We ran vdW-DF2 on B20 iron monosilicide (-4.5% uniaxial strain along [111]) and found that its volume is 11.4 Å³ per atom.